First-principles data

DFT-r2SCAN predicts that an O atom (bonded to 2 Ga; to 3 Ga without the defect; 1.68 Å from the defect) at an O vacancy with two H 4.2 and 7.2 Å away (charge +2; as one H on metal and a hydroxyl; the missing O was bonded to 3 Ga; the metals nearest to the vacant site are Ga at 1.9 Å, Ga at 2.2 Å, Ga at 2.3 Å, Ga at 3.0 Å and Ga at 3.0 Å) in amorphous In-Ga oxide (In:Ga = 1:5) (remark: not checked against measurements; a learned potential made the glass; without the cell's charged background, about 0.2 eV higher per unit of positive charge; with the core hole its sign may differ) has an initial-state oxygen 1s core-electron binding energy minus its mean value in the film without defects of 0.26 eV and an O 1s binding energy shift in the initial-state approximation, relative to the same atom without the defect of 0.26 eV. DFT-r2SCAN predicts that an O atom (bonded to 4 In; 2.89 Å from the defect) at an O vacancy holding two H (charge +2; as one H on metal and a hydroxyl; the missing O was bonded to 3 In and 1 Zn; nearest metals In at 2.1 Å, In at 2.3 Å, Zn at 2.3 Å, In at 2.6 Å and Ga at 3.3 Å) in In-Ga-Zn oxide (amorphous, 4:1:1 metal atomic ratio) (remark: not checked against measurements; a learned potential made the glass; without the cell's charged background, about 0.2 eV higher per unit of positive charge; with the core hole its sign may differ) has an initial-state oxygen 1s core-electron binding energy minus its mean value in the film without defects of 0.13 eV and an O 1s binding energy shift in the initial-state approximation, relative to the same atom without the defect of 0.14 eV. TASK on r2SCAN geometries predicts that Be-doped SiGe (F-43m, 7.3×10²⁰ cm⁻³, 3.12% of Ge sites substituted) (atomically ordered alloy, neutral dopants on a regular lattice, r2SCAN cell of the dopant-free crystal, SOC off) (remark: not checked against measurements) has a VBM shift upon doping, with host-core alignment of 0.197 eV, a Bloch character retained by the valence band edge of 95 %, a Be contribution to the valence band maximum of 3.2 %, a conduction-band shift ΔE_c relative to the undoped crystal, aligned at the host cores of 0.092 eV, a spectral weight retained by the conduction band edge of 99 % and an atom-projected weight of Be at the conduction band edge E_C of 0.2 %. DFT-r2SCAN gives Sr on Zr's site in PbZrO3 (Pbam) a d_NN(Sr–O) at q = 0 of 2.34 angstrom, a Δr(Sr) from the lattice site, q = 0 of 0.25 angstrom, a d_NN(Sr–O) at q = -2 of 2.31 angstrom and a Δr(Sr) from the lattice site, q = -2 of 0.17 angstrom. ωB97X-D3(BJ) gives the transition state for the gas-phase ligand-exchange reaction NiHCl + SiH4 → NiH2 + SiH3Cl (triplet PES) a breaking Ni–Cl bond length of 2.27 angstrom, a bond order (Mayer) of the Ni–Cl bond undergoing cleavage of 0.53, a breaking Si–H bond length of 1.72 angstrom, a bond order (Mayer) of the Si–H bond undergoing cleavage of 0.47, a length of the developing nickel–hydrogen bond of 1.62 angstrom and a Ni–H Mayer bond order (forming bond) of 0.48. DFT-r2SCAN predicts that Mn substituted on the Co sublattice at the Si-terminated CoSi2(111) ‖ Ta-terminated WC-type TaN(0001) coincidence interface (most open Co site, solute density 1/0.86 nm⁻², coincidence cell 7:12, twist 10.9°, ε(TaN) = -2.2%, -2.2%) (remark: not checked against measurements; an idealized interface, with no sites tried inside the TaN) has a ΔE_seg from a substitutional site in bulk CoSi2 (negative = attractive) of -0.79 eV. HSE06 (relaxed in HSE06) gives nitrogen incorporated in place of oxygen in an amorphous Ga-Zn-O network (Ga-to-Zn ratio of 1 to 2) (Fermi level at E_c, μ referenced to ½E[N2] and ½E[O2]) (remark: a learned potential made the glass; not checked against measurements, and a related check on crystals missed) a root-mean-square deviation of the formation energy from its site average, charge +1 of 0.48 eV, a root-mean-square deviation of the formation energy from its site average, charge 0 of 0.20 eV and a root-mean-square deviation of the formation energy from its site average, charge -1 of 0.33 eV. HSE06 ΔSCF on r2SCAN geometries predicts that the O-Zr pair (ON–ZrAl) in wurtzite aluminum nitride (charge -2, atom: Al with 1 O at 1.86 Å and 3 N at 1.93 to 1.97 Å, 1.9 Å from the defect) (remark: such values missed their lab check, which had only other elements) has an Al 2p core-level binding energy shift from the defect-free crystal of -1.29 eV. DFT-HSE06 gives the B-Mg pair (BC–MgC) in diamond (carbon) (charge state +1, S = 1, approximately C_3v symmetry) a total boron spin population of 0.00 electrons, a total carbon spin population of 1.89 electrons and a total magnesium spin population of 0.12 electrons. DFT-HSE06 gives a Ce substitutional on Hf (CeHf) in monoclinic hafnium oxide (P21/c, monoclinic) a d_NN(Ce–O) at q = 0 of 2.13 angstrom, a Δr(Ce) from the lattice site, q = 0 of 0.06 angstrom, a d_NN(Ce–O) at q = -1 of 2.21 angstrom and a Δr(Ce) from the lattice site, q = -1 of 0.09 angstrom. binary-encounter-Bethe (BEB) theory on G0W0 levels//ωB97X-D3(BJ) predicts that gaseous Mo(N2) (name: (dinitrogen)molybdenum) (remark: not checked against measurements) has a peak electron-impact TICS of 10.0 Å² and an electron kinetic energy at the ionisation cross-section peak (E_peak) of 66 eV. DFT-r2SCAN predicts that an O atom (bonded to 1 In and 3 Zn; 3.49 Å from the defect) at an O vacancy (charge +2; the missing O was bonded to 4 Zn; nearest metals Zn at 2.1 Å, Zn at 2.6 Å, Zn at 2.8 Å, Zn at 2.9 Å and Ga at 3.5 Å) in In-Ga-Zn oxide (amorphous, 1:3:6 metal atomic ratio) (remark: not checked against measurements; a learned potential made the glass; without the cell's charged background, about 0.2 eV higher per unit of positive charge; with the core hole its sign may differ) has an initial-state oxygen 1s core-electron binding energy minus its mean value in the film without defects of 0.50 eV and an O 1s binding energy shift in the initial-state approximation, relative to the same atom without the defect of 0.27 eV.